Simulation summary

| Formula | Symmetry | Theory | Result | experiment |
|---|---|---|---|---|
| K2RhGaH6 | Fm-3m | DFT (r2SCAN) | electron density-of-states effective mass 4.61 m_e; smallest principal value of the conduction-band effective mass tensor 0.28 m_e; heaviest principal electron mass 0.28 m_e; energy separation to the next conduction band at the CBM 1.13 eV; hole density-of-states effective mass 0.35 m_e; hole effective mass in the lightest direction 0.11 m_e | - |
| NaSrSb | Pnma | r²SCAN+rVV10 | electron density-of-states effective mass 1.33 m_e; smallest principal value of the conduction-band effective mass tensor 0.40 m_e; heaviest principal electron mass 1.39 m_e; energy separation to the next conduction band at the CBM 0.00 eV; hole density-of-states effective mass 1.09 m_e; hole effective mass in the lightest direction 0.44 m_e | - |
| Cd2SiS4 | I-4 | DFT (r2SCAN) | electron density-of-states effective mass 0.27 m_e; smallest principal value of the conduction-band effective mass tensor 0.26 m_e; heaviest principal electron mass 0.32 m_e; energy separation to the next conduction band at the CBM 0.86 eV; hole density-of-states effective mass 2.96 m_e; hole effective mass in the lightest direction 0.77 m_e | - |
| CaPb2GeS4 | R-3m | DFT (r2SCAN) | electron density-of-states effective mass 0.30 m_e; smallest principal value of the conduction-band effective mass tensor 0.24 m_e; heaviest principal electron mass 0.67 m_e; energy separation to the next conduction band at the CBM 1.11 eV; hole density-of-states effective mass 0.25 m_e; hole effective mass in the lightest direction 0.21 m_e | - |
| NaCdP | P63/mmc | r²SCAN+rVV10 | electron density-of-states effective mass 0.10 m_e; smallest principal value of the conduction-band effective mass tensor 0.07 m_e; heaviest principal electron mass 0.25 m_e; energy separation to the next conduction band at the CBM 0.32 eV; hole density-of-states effective mass 0.93 m_e; hole effective mass in the lightest direction 0.28 m_e | - |
| CsHgScI6 | I-4 | r²SCAN+rVV10 | electron density-of-states effective mass 0.78 m_e; smallest principal value of the conduction-band effective mass tensor 0.41 m_e; heaviest principal electron mass 0.81 m_e; energy separation to the next conduction band at the CBM 1.62 eV; hole density-of-states effective mass 6.15 m_e; hole effective mass in the lightest direction 1.58 m_e | - |
| rock-salt TlBr | - | r²SCAN+rVV10 | electron density-of-states effective mass 0.80 m_e; smallest principal value of the conduction-band effective mass tensor 0.33 m_e; heaviest principal electron mass 0.33 m_e; energy separation to the next conduction band at the CBM 2.16 eV; hole density-of-states effective mass 1.02 m_e; hole effective mass in the lightest direction 0.42 m_e | TlBr (cubic, Pm-3m): hole mass 0.7 m_e (polaron); TlBr (phase not stated): electron mass 0.525 m_e (polaron mass, at 5 K or lower, cyclotron resonance) |
| LiZnPS4 | I-4 | DFT (r2SCAN) | electron density-of-states effective mass 1.29 m_e; smallest principal value of the conduction-band effective mass tensor 0.81 m_e; heaviest principal electron mass 1.65 m_e; energy separation to the next conduction band at the CBM 1.21 eV; r²SCAN hole DOS mass mdh 1.68 m_e; hole effective mass in the lightest direction 1.02 m_e | - |